DFT results

(11-20) rhombohedral HfBaO2 surface (R3m, No. 160), 5.5 Å thick layer
functional: DFT-PBE
remark: doubtful: the gap is so narrow that the bands may be crossed or inverted
calculated E_g: 0.06 eV

orthorhombic TiSiO4 (Cmmm, No. 65)
functional: DFT-PBE
calculated E_g: 1.12 eV

WSe2, Se_W[0] center in a sheet, 36-atom host supercell
functional: PW91
ionization energy: 4.79 eV

InGaO3 (R-3), neutral In-on-Ga antisite, 40-atom cell
functional: DFT-PBE
average outward displacement of the defect's nearest neighbors: 0.115 angstrom
maximum host-atom displacement: 0.150 angstrom

(100) orthorhombic NiPdSi2 surface (Pmn2_1, No. 31), 5.1 Å thick layer
functional: PET-OMat-S (machine-learned potential)
specific surface energy: 1.30 J/m²

ZrSnS2Se2 (P3m1), Ga substituting for Sn, 1 in 4
functional: PBE+D3(BJ)
calculated gap between the highest occupied and lowest unoccupied levels: 0.000 eV

trigonal CuAgBr2 (P3m1, No. 156)
functional: DFT-PBE
remark: without LO-TO splitting
ω_max(Γ): 156 cm-1

hexagonal SnAlLi2Sr2 (P6_3mc, No. 186)
functional: SevenNet-l3i5 (machine-learned potential)
mean atomic volume: 28.3 Å³ per atom

monoclinic ordered GaP0.5As0.5 (Cm, No. 8)
functional: PET-OMAD-S (machine-learned potential)
mean atomic volume: 21.4 Å³ per atom

orthorhombic NiFe2MnB2 (Fmm2, No. 42), Li_Ni center, 1 out of 6
functional: DFT-r2SCAN
lattice parameter a: 4.242 angstrom
lattice parameter b: 7.253 angstrom
c-axis lattice parameter: 7.190 angstrom
average distance from the dopant site to its 15 nearest neighbors: 2.524 angstrom
per-atom volume change ΔV/V_0: 0.081 %

rhombohedral GeSb2Se4 (R-3m, No. 166), Sb_i[0] center, 28-atom host supercell
functional: DFT-r2SCAN
N(E) within ~0.4 eV of E_F: 0.401 states/eV per atom

(111) beta-Tl surface, 12.6 Å thick layer
functional: DFT-PBE
avg. NN distance r_NN: 3.378 angstrom
distance between the top and bottom atomic planes of the slab: 11.03 angstrom
smallest interatomic separation: 3.351 angstrom